Calculated properties

1. TaNb2Ge2 (space group P4/mbm), As substituting for Ge, 1 in 12: DFT (r2SCAN) substitution energy 0.18 eV
2. Cu₂Si (space group P-62m, #189), neutral antisite copper on the silicon sublattice (site 1 of 2), cell size N_atoms = 27: DFT (r2SCAN) D(E) averaged from about 0.4 eV below to about 0.4 eV above E_F 0.253 states/eV per atom
3. Ba₃Sr₂Ca (space group Cmmm, #65), neutral interstitial oxygen atom, cell size N_atoms = 24: hybrid DFT (HSE06) D(E) averaged from about 0.4 eV below to about 0.4 eV above E_F 1.184 states/eV per atom
4. In₅N₂As₂Sb (space group Cm, #8), (010) slab, 8.0-Å-thick slab: DFT-PBEsol electron affinity (EA) 4.26 eV